DFT results

[r2SCAN meta-GGA] (101) RuSi4P4 surface (space group P1), terminated by half a plane of Si, with P beneath: average surface formation energy = 1.48 J m⁻², average isotropic surface stress (positive = tensile) = 1.6 N/m
[r2SCAN meta-GGA] (110) Cu3Sn surface (space group Cmcm), Cu-terminated, with Cu, Sn, Cu and Cu beneath and, on the other side, Sn-terminated, with Cu and Cu beneath: average surface formation energy = 1.11 J m⁻², average isotropic surface stress (positive = tensile) = 1.4 N/m
[r2SCAN meta-GGA] (101) Mn3Pt surface (space group I4/mmm), Mn-terminated, with Mn and Pt beneath and, on the other side, Mn-terminated, with Pt beneath: average surface formation energy = 1.77 J m⁻², average isotropic surface stress (positive = tensile) = 1.5 N/m
[r2SCAN+rVV10] InAl3Sb4 (space group P-43m), (100) surface, ending in In (out of InAl) over 2 Sb and, on the other side, ending in Al (out of InAl) over 2 Sb: average surface formation energy = 0.88 J m⁻², depth of empty surface states below the conduction band minimum = 0.58 eV, average isotropic surface stress (positive = tensile) = 0.4 N/m
[r2SCAN meta-GGA] (110) CuGe2As3 surface (space group Cc), terminated by half a plane of As, with Cu beneath: average surface formation energy = 0.80 J m⁻², average isotropic surface stress (positive = tensile) = 1.6 N/m
[r2SCAN meta-GGA] (0001) Mn3Fe2Si3 surface (space group P63/mcm), Mn3Si3-terminated, with 2 Fe beneath and, on the other side, terminated by 2 Fe, with Mn3Si3 beneath: average surface formation energy = 1.92 J m⁻², average isotropic surface stress (positive = tensile) = 0.8 N/m
[r2SCAN meta-GGA] (001) SmPd2Ge2 surface (space group I4/mmm), Sm-terminated, with Ge beneath and, on the other side, Ge-terminated, with 2 Pd beneath: average surface formation energy = 1.37 J m⁻², average isotropic surface stress (positive = tensile) = 0.4 N/m
[r2SCAN+rVV10] (011) InAl4Sb5 surface (space group Imm2), terminated by half a plane of Al, with Sb and In beneath and, on the other side, terminated by half a plane of Al, with Sb beneath: average surface formation energy = 0.90 J m⁻², average isotropic surface stress (positive = tensile) = 0.9 N/m
[r2SCAN+rVV10] (101) Ca10Bi4O3 surface (space group I4/mmm), CaO-terminated, with Ca, CaO and Ca beneath and, on the other side, Ca-terminated, with Bi beneath: average surface formation energy = 0.56 J m⁻², average isotropic surface stress (positive = tensile) = 1.3 N/m
[r2SCAN meta-GGA] (100) Ni2TiAl surface (space group Fm-3m), terminated by 2 Ni, with TiAl beneath and, on the other side, TiAl-terminated, with 2 Ni beneath: average surface formation energy = 2.55 J m⁻², average isotropic surface stress (positive = tensile) = 3.0 N/m
[r2SCAN meta-GGA] (101) ScAu2 surface (space group I4/mmm), terminated by half a plane of Au, with Au beneath and, on the other side, terminated by half a plane of Au, with Sc beneath: average surface formation energy = 1.65 J m⁻², average isotropic surface stress (positive = tensile) = 1.0 N/m
[r2SCAN meta-GGA] (110) LaPd3S4 surface (space group Pm-3n), LaS2-terminated, with Pd beneath and, on the other side, Pd-terminated, with PdS2 beneath: average surface formation energy = 0.97 J m⁻², average isotropic surface stress (positive = tensile) = 1.4 N/m
[r2SCAN meta-GGA] Mn3Sn2Ge (space group P6/mmm), (10-10) surface, ending in Sn over 2 Mn and, on the other side, ending in MnGe over Sn: average surface formation energy = 1.04 J m⁻², average isotropic surface stress (positive = tensile) = 0.4 N/m
[r2SCAN meta-GGA] (101) MgZr2Ti surface (space group P4/mmm), Zr-terminated, with Mg beneath and, on the other side, Ti-terminated, with Zr beneath: average surface formation energy = 1.66 J m⁻², average isotropic surface stress (positive = tensile) = 1.6 N/m
[r2SCAN meta-GGA] (101) ZrNbO4 surface (space group I41md), terminated by half a plane of Nb, with O and ZrO2 beneath and, on the other side, terminated by half a plane of Nb, with O and NbO2 beneath: average surface formation energy = 1.29 J m⁻², average isotropic surface stress (positive = tensile) = 0.2 N/m
[r2SCAN meta-GGA] (010) Sr4Hf3SnO12 surface (space group P-1), terminated by 2 O, with SrO beneath and, on the other side, terminated by 2 O, with Sr2HfSnO2 beneath: average surface formation energy = 1.47 J m⁻², energy of filled surface states above the top of the valence band = 0.54 eV, depth of empty surface states below the conduction band minimum = 1.25 eV, average isotropic surface stress (positive = tensile) = 0.9 N/m
[r2SCAN+rVV10] (110) Ag2HgGeTe3Se surface (space group Cm), terminated by half a plane of Hg, with Te beneath: average surface formation energy = 0.36 J m⁻², average isotropic surface stress (positive = tensile) = 0.0 N/m
[r2SCAN meta-GGA] (111) ZrRhBi surface (space group F-43m), Bi-terminated, with Rh beneath and, on the other side, Zr-terminated, with Rh beneath: average surface formation energy = 1.68 J m⁻², average isotropic surface stress (positive = tensile) = 1.0 N/m
[r2SCAN meta-GGA] Ti3GaC2 (space group P63/mmc), (0001) surface, ending in Ti over C and, on the other side, ending in Ga over Ti: average surface formation energy = 2.24 J m⁻², average isotropic surface stress (positive = tensile) = 1.2 N/m
[r2SCAN+rVV10] (0001) Ba2CuAuSb2 surface (space group P-6m2), terminated by half a plane of Ba, with AuSb beneath and, on the other side, terminated by half a plane of Ba, with CuSb beneath: average surface formation energy = 0.95 J m⁻², average isotropic surface stress (positive = tensile) = 0.2 N/m
[r2SCAN+rVV10] (10-10) Ca9Bi3N2 surface (space group P-3m1), CaBi-terminated, with 2 Ca beneath and, on the other side, terminated by 2 Ca, with CaBiN, 2 Ca and CaBiN beneath: average surface formation energy = 0.78 J m⁻², average isotropic surface stress (positive = tensile) = 0.7 N/m
[r2SCAN meta-GGA] (001) TiCrAl6 surface (space group P4/mmm), terminated by 2 Al, with CrAl beneath and, on the other side, TiAl-terminated, with 2 Al beneath: average surface formation energy = 1.95 J m⁻², average isotropic surface stress (positive = tensile) = -0.1 N/m
[r2SCAN meta-GGA] (10-11) MgRh2SnO6 surface (space group R3), terminated by half a plane of O, with Mg, O and O beneath and, on the other side, terminated by half a plane of O, with Rh, O, O and Sn beneath: average surface formation energy = 2.19 J m⁻², average isotropic surface stress (positive = tensile) = -0.7 N/m
[r2SCAN meta-GGA] (010) Cu6Zn3Sn3Se4S8 surface (space group Cm), terminated by Cu2S2 (out of Cu6S6), with Zn3Sn3Se4S2 beneath and, on the other side, terminated by Cu4S4 (out of Cu6S6), with Zn3Sn3Se4S2 beneath: average surface formation energy = 0.47 J m⁻², average isotropic surface stress (positive = tensile) = 0.5 N/m